DFT results

Task: estimate the ωB97M-V//ωB97X-D3(BJ) result for gaseous CoCp(PH3) (name: (cyclopentadienyl)(phosphine)cobalt).
Answer: energy of the relaxed cation relative to the cation at the neutral geometry -0.22 eV

Task: estimate the PBEsol (partly with r2SCAN force constants) + T-matrix and Boltzmann transport result for Co on Mg's site in MgO in Fm-3m (charge +1, no free-carrier scattering, 1e20 defects/cm³) (remark: the same calculation in r2SCAN missed its lab check on dopants that give free carriers).
Answer: lattice thermal conductivity at room temperature with defect scattering from the mass difference only 46.8 W m-1 K-1

Q: What does HSE06 (partly with r2SCAN force constants) + T-matrix and Boltzmann transport give for W_Sn in cassiterite (SnO2) (+2 charge state, 1 × 10²⁰ defects per cm³, excluding phonon scattering by free carriers) (remark: the same calculation in r2SCAN missed its lab check on dopants that give free carriers; the defect's scattering is probably a little low; the change in the bonds probably reaches beyond the atoms calculated)?
A: The κ_L (⊥ c, 300 K) is 28.5 W m-1 K-1 and the lattice thermal conductivity along the c axis at room temperature is 41.3 W m-1 K-1.

Task: estimate the PBE0-D3(BJ)//ωB97X-D3(BJ) result for the gas-phase dissociative ionization e⁻ + Ru(PhEt)(chd) → Ru(chd) + PhEt⁺ + 2 e⁻ (PhEt: ethylbenzene, chd: 1,3-cyclohexadiene) (remark: not checked against measurements).
Answer: thermodynamic threshold energy at 0 K 11.65 eV

Task: estimate the r2SCAN+rVV10 result for CpH adsorbed on bare Rh(111) (coverage 1.01 per nm², intact).
Answer: net charge of the adsorbed species by Bader partitioning -0.15 e and adsorption-induced work function change -0.88 eV

Task: estimate the transition-state theory on optB88-vdW//r2SCAN+rVV10 result for H2 adsorbed on clean ruthenium (10-10) surface (0.92 nm² slab cell, gas phase at 10 Pa) (remark: not checked against measurements; its electronic state is in doubt; r2SCAN+rVV10's magnetism here may be an artefact; the adsorbed molecule has a nearly broken bond).
Answer: log10 θ_eq of the intact molecule at 250 °C, neglecting reactions -4.8

Q: What does ωB97M-V//ωB97X-D3(BJ) give for the HfCl2⁻ + OH dissociation channel of gas-phase HfCl2(OH)⁻ (remark: not checked against measurements)?
A: The D(0 K) is 5.34 eV.

Q: What does DFT (r2SCAN) give for HfO2:Y (6.25 cat%) in the monoclinic P21/c phase with compensating V_O on 1.56% of sites (epitaxially strained to the (001) plane of the polar phase at -3% biaxial strain, in its own lowest-energy orientation, single Hf30Y2O63 SQS) (remark: not checked against measurements)?
A: The pseudocubic lattice parameter, shortest axis is 4.894 angstrom, the b_pc (a_pc ≤ b_pc ≤ c_pc) is 5.103 angstrom and the longest pseudocubic lattice parameter is 5.423 angstrom.

Task: estimate the DFT (r2SCAN) result for an O atom (bonded to 1 In and 2 Ga; 2.96 Å from the defect) at an O vacancy (charge 0; the missing O was bonded to 3 Ga; nearest metals Ga at 1.4 Å, Ga at 1.6 Å, Ga at 2.1 Å, Ga at 2.8 Å and Ga at 3.4 Å) in amorphous In-Ga-Zn-O (In:Ga:Zn = 1:4:1) (remark: not checked against measurements; a learned potential made the glass; with the core hole its sign may differ).
Answer: initial-state ΔBE(O 1s) vs. the O mean in the defect-free film 0.04 eV and O 1s binding energy shift in the initial-state approximation, relative to the same atom without the defect 0.12 eV

Task: estimate the PBEsol ΔSCF on r2SCAN+rVV10 geometries result for an O atom (bonded to H and C) of intact adsorbed HCOOH on bare Ge(100), with buckled dimers (p(2×2)) (coverage 0.78 per nm²) (remark: less sure, as electrons probably drifted into a level that the hole pulls down).
Answer: O 1s XPS binding energy referred to the vacuum level of the surface before adsorption and calibrated to a single measured peak 538.94 eV

Task: estimate the r2SCAN+rVV10 result for (dimethylamino)trimethylsilane adsorbed on GaN(0001) with every outermost Ga atom capped, 75% by OH and 25% by H2O (slab cell with a surface area of 1.05 nm²) (remark: the polar slab has an unscreened field; the slab has a lower form).
Answer: adsorption-induced dipole moment per cell, positive if its positive end points away from the surface 0.25 e Å, zero-point vibrational energy correction to E_ads 0.04 eV and harmonic adsorption entropy at 250 °C and 1 bar -187 J/(mol K)

Task: estimate the ωB97M-V without VV10//ωB97X-D3(BJ) result for gaseous TaF4(OSiMe3) (name: tetrafluoro(trimethylsiloxo)tantalum).
Answer: net dipole moment 4.15 D

Q: What does ωB97X-D3(BJ) give for the transition state of the gas-phase ligand exchange Al(CH3)2Cl + Si2H6 → AlH(CH3)Cl + CH3SiH2SiH3 (singlet path)?
A: The length of the breaking Al–C bond is 2.06 angstrom, the Mayer bond order of the breaking Al–C bond is 0.66, the length of the breaking Si–H bond is 1.71 angstrom, the Mayer bond order of the breaking Si–H bond is 0.41, the incipient Al–H bond distance is 1.65 angstrom and the Al–H Mayer bond order (forming bond) is 0.48.

Q: What does scalar-relativistic MP2 give for the isolated neutral Mn–Pb diatomic system (classical trajectories on the repulsive branch of the lowest potential curve found, at the stated c.m. energy) (remark: not checked against measurements)?
A: The momentum-transfer cross section at 100 eV is 4.92 Å² and the momentum-transfer cross section at 300 eV is 3.04 Å².

Task: estimate the r2SCAN-D4//ωB97X-D3(BJ) result for the gas-phase dissociative electron attachment e⁻ + Zr(NMe2)4 → Zr(NMe2)3 + NMe2⁻ (remark: not checked against measurements).
Answer: thermodynamic threshold energy at 0 K 3.11 eV

Q: What does rev-vdW-DF2 give for the reaction C2H2* → CHC* + H* on Hf/N-terminated HfN(100) (remark: not checked against measurements; the program warned about an electronic state)?
A: The Δ_rE for separately adsorbed species is 0.04 eV.